First-principles data

Within rev-vdW-DF2//r2SCAN+rVV10, N2 adsorbed on bare Ge(100), with buckled dimers (p(2×2)) (coverage 0.78 per nm², intact) (remark: the same calculation in r2SCAN+rVV10 missed its lab check) is found to have a binding energy to the surface (negative if bound) of -0.13 eV.